Q: What does MS2 give for WSTe in P6₃mc?
A: The computed band gap Eg is 0.55 eV.

Q: What does r²SCAN+D3(BJ) give for a sheet of CoO2?
A: The work function is 8.09 eV.

Task: estimate the DFT (PBEsol) result for Co2Ni2SiGe3 in Pm (1 + 1 superlattice).
Answer: N(E) within ~0.4 eV of EF 0.419 states/eV per atom

Q: What does PET-MAD-S 1.6 (machine-learned potential) give for ordered LiTa₀.₅Nb₀.₅NCl in P3m1 (2/2 SL)?
A: The mean atomic volume is 13.2 Å3/atom.

Task: estimate the DFT (PBEsol) result for In2ScGaN4 in P3m1 (2 + 2 superlattice).
Answer: computed band gap Eg 0.77 eV

Q: What does GFN1-xTB (tight binding) give for WSeS in P6̄m2 (2/2 SL)?
A: The electron band mass is 0.58 m0.

Q: What does SevenNet-0 (machine-learned potential) give for ZnCd₂SeSTe in Pmm2 (1/1 SL)?
A: The G_Hill is 13.80 GPa, the E_Hill is 37.50 GPa, the ν_VRH is 0.359, the aggregate compressional wave velocity VP is 3.493 km/s, the speed of sound (shear waves, polycrystal) is 1.637 km/s and the elastic-constant Debye temperature TD is 179.8 K.

Q: What does r2SCAN meta-GGA give for WN in P63/mmc?
A: The N(E) within ~0.4 eV of EF is 0.304 states/eV per atom.

Q: What does DFT (PBEsol) give for LiAlPBr in P63mc?
A: The ρ is 2.492 g/cm^3, the mean nearest-neighbour (NN) spacing is 2.371 Å, the unit-cell parameter a is 4.189 Å, the cell parameter along the c axis is 12.70 Å and the mean Br–neighbor distance (4 nearest neighbors) is 2.792 Å.

Q: What does HSE06@PBE give for a nanosheet of ordered HfNI₀.₅Br₀.₅ (2L, θ = 180°, I atop N) (remark: doubtful)?
A: The EA is 4.29 eV.

Q: What does DFT-LDA give for ordered ZnSe₀.₅S₀.₅ in Cm?
A: The E_form is -0.80 eV atom⁻¹.

Q: What does PET-OMAD-S (machine-learned potential) give for HgTlPt₂Mg₂Si₂ in P3m1 (1/1 SL)?
A: The mean atomic volume is 19.7 Å3/atom.

Q: What does DFT (PBEsol) give for ordered Mg₀.₂₅Cd₀.₂₅Zn₀.₅O in Pm (2/2 SL)?
A: The direction-averaged hole mass mh (harmonic mean) is 0.567 m0.

Q: What does DFT (PBE) give for the Nb-Mo compound NbMo₃ in P4/mmm?
A: The mean atomic volume is 16.3 Å3/atom.

Q: What does optB88-vdW give for the platinum palladium germanide PtPdGe₂ in Pmn2₁?
A: The E_form is -0.39 eV atom⁻¹.

Q: What does HSE06@PBE give for MoSeTe in P6̄m2?
A: The computed band gap Eg is 1.04 eV.